DFT results

Compound; Space group; experiment; Functional; Result
CrB₂O₄; P2₁/c, monoclinic; -; r²SCAN+U; "density 3.01 g/cm³; energy above competing phases 89 meV/atom"
Bi2CuO4; I4cm; Bi2CuO4 (P4/ncc): density = 8.56 g/cm³; DFT-r2SCAN; "density 8.35 g/cm³; energy above competing phases 88 meV/atom; cohesive energy 3.91 eV/atom"
alpha-manganese arsenide; P6₃/mmc, hexagonal; density = 6.17 g/cm³ (powder, 293 K); DFT-r2SCAN; "density 6.21 g/cm³; energy above competing phases -72 meV/atom; cohesive energy 3.50 eV/atom; states at Fermi level 0.40 per eV per atom"
Au₂Y; P6/mmm, hexagonal; -; DFT-r2SCAN; "density 12.34 g/cm³; cohesive energy 4.48 eV/atom; states at Fermi level 0.60 per eV per atom"
Fr₃NiO₆; P1̄, triclinic; -; r²SCAN+U; "density 5.53 g/cm³; energy above competing phases 15 meV/atom"
PdNiK₂F₆; Pmn2₁, orthorhombic; -; r²SCAN+U; "density 4.20 g/cm³; energy above competing phases 9 meV/atom"
TlSbSe₂; P2₁/c, monoclinic; -; DFT-r2SCAN; "density 6.74 g/cm³; energy above competing phases -15 meV/atom; cohesive energy 2.81 eV/atom"
LiZnI3; C2221; -; r²SCAN+rVV10; "density 4.33 g/cm³; cohesive energy 2.48 eV/atom"
Be₂Co; Cmcm, orthorhombic; -; DFT-r2SCAN; "density 5.16 g/cm³; cohesive energy 4.33 eV/atom; states at Fermi level 0.301 per eV per atom"
TiRh6Si4; P-6m2; -; DFT-r2SCAN; "density 8.47 g/cm³; cohesive energy 5.94 eV/atom; states at Fermi level 0.42 per eV per atom"
SrAgSn; P-6m2; -; DFT-r2SCAN; "density 6.28 g/cm³; cohesive energy 3.20 eV/atom; states at Fermi level 0.26 per eV per atom"
TlInSe2; I-4m2; TlInSe2 (tetragonal, I4/mcm): density = 7.18 g/cm³ (single crystal, 293 K); r²SCAN+rVV10; "density 6.91 g/cm³; energy above competing phases 40 meV/atom; cohesive energy 3.23 eV/atom"
Al₃BeMn₄; P4/mmm, tetragonal; -; DFT-r2SCAN; "density 4.89 g/cm³; energy above competing phases 57 meV/atom; cohesive energy 3.67 eV/atom; states at Fermi level 0.32 per eV per atom"
Ba₃Cr₂O₈ (barium chromate(V)); R3̄m, rhombohedral; density = 5.25 g/cm³ (hexagonal, 298 K); DFT-r2SCAN; "density 5.25 g/cm³; energy above competing phases -35 meV/atom; cohesive energy 5.48 eV/atom"
La2FeCrO6; P21/c; -; r²SCAN+U; "density 6.65 g/cm³; energy above competing phases 8 meV/atom"
W₃Ti₃P₂; Fmm2, orthorhombic; -; DFT-PBE; "density 10.53 g/cm³; energy above competing phases 135 meV/atom; cohesive energy 6.61 eV/atom; states at Fermi level 0.77 per eV per atom"
Co₂As₂O₇; P1, triclinic; -; r²SCAN+U; density 4.67 g/cm³
AgLaAs₂; P4/nmm, tetragonal; -; DFT-r2SCAN; "density 7.26 g/cm³; cohesive energy 4.06 eV/atom; states at Fermi level 0.207 per eV per atom"
U2POTe2; I4/mmm; -; r²SCAN+rVV10; "density 9.65 g/cm³; cohesive energy 5.60 eV/atom"
LaCo2Al9; P6/mmm; -; DFT-r2SCAN; "density 4.06 g/cm³; energy above competing phases -16 meV/atom; cohesive energy 4.23 eV/atom; states at Fermi level 0.30 per eV per atom"
EuF₂ (europium(II) fluoride); Fm3̄m, cubic; density = 6.5 g/cm³ (cubic); r²SCAN+rVV10; "density 6.55 g/cm³; cohesive energy 5.52 eV/atom; states at Fermi level 0.064 per eV per atom"
(C₂H₄O)₂(Cl₂); P1̄, triclinic; -; r²SCAN+D4; density 1.47 g/cm³
Ca3GaAs3; Cmce; Ca3GaAs3 (orthorhombic, Pnma): density = 4.02 g/cm³ (calculated from X-ray cell); r²SCAN+rVV10; "density 3.96 g/cm³; energy above competing phases 19 meV/atom; cohesive energy 3.89 eV/atom"
spinel Rh₂MgO₄; -; -; DFT-r2SCAN; "density 6.26 g/cm³; energy above competing phases -8 meV/atom; cohesive energy 4.92 eV/atom"